First-principles data

Calculations on Mn₂FeGa (space group P4/mmm) with GGA-PBEsol yield a density of states within about 0.2 eV of the Fermi level of 0.816 states/eV per atom, a mean Fermi velocity of 2.560 10⁵ m/s, a spin polarisation near the Fermi level of 1.05 %, a shear modulus (Hill average) of 80.50 GPa, a Young's modulus (Hill average) of 211.3 GPa and an elastic constant C11 of 302.0 GPa.

Calculations on SrZn₂Pd₃ (space group P6/mmm) with r²SCAN (remark: doubtful: the cell and its end members may not have kept one structure) yield an energy of mixing from SrZn5 and SrPd5 in the P6/mmm structure of -354.2 meV/atom.

Calculations on Hf₂NbIn (space group P4/mmm) with MACE-MPA-0 (machine-learned potential) yield an elastic constant C44 of 69.94 GPa, a Poisson's ratio (Hill average) of 0.322, a longitudinal speed of sound in a polycrystal of 3.935 km/s, a transverse speed of sound in a polycrystal of 2.017 km/s and an elastic Debye temperature of 243.5 K.

With HISS, we obtain for zinc indium selenide (space group P4̄2m) (+2% equibiaxial strain in (001), other strain components zero) a lowest optical phonon at the zone centre (negative if imaginary) of 61.95 cm⁻¹.

With EAM (force field), we obtain for TaAu₂Cu (space group P4mm) a volume of 15.8 Å³ per atom.

Calculations on Co₄Mn₃Fe (space group Im3̄m) with r²SCAN yield a theoretical band gap of 0.00 eV.

Calculations on RbBrF₂ (space group P6₃/mmc) (-1% equibiaxial strain in (0001)) with HISS yield a theoretical band gap of 5.47 eV.

With HSE03, we obtain for TiNbIn (space group I4mm) a volume of 18.7 Å³ per atom.

With SCAN0, we obtain for LiCaCoH₆ (space group F4̄3m) a theoretical smallest direct gap of 6.092 eV.

Calculations on CdCu2SiSe4 (space group I-42m) with MACE-MPA-0 (machine-learned potential) yield a lowest optical phonon at the zone centre (negative if imaginary) of 47.93 cm⁻¹.

With PET-OMAD-S (machine-learned potential), we obtain for SrAgCuZn (space group R3m) (remark: without LO-TO splitting) a top optical phonon of 194 cm⁻¹.

With optB88-vdW, we obtain for Fr₂MoAgI₆ (space group Fm3̄m) a theoretical band gap of 0.23 eV.

With r²SCAN, we obtain for C49-titanium disilicide (-1% equibiaxial strain in (100)) a theoretical band gap of 0.00 eV. In experiments on unstrained TiSi2 (C49, Cmcm), the band gap is 0 eV (metallic, no gap).

With HSE, we obtain for Heusler MnCo₂Si (+4.5% equibiaxial strain in (110), other strain components zero) a net moment of 1.40 μB per atom. In the lab, unstrained MnCo2Si (L2_1 Heusler, Fm-3m) shows a saturation moment per atom of 1.25 μB.

With PET-OMat-S (machine-learned potential), we obtain for aluminum niobate (space group I4̄m2) a volume of 11.9 Å³ per atom.

With PBEsol+DMFT, we obtain for IrRh₃In₄ (space group Im3̄m) a theoretical band gap of 0.00 eV.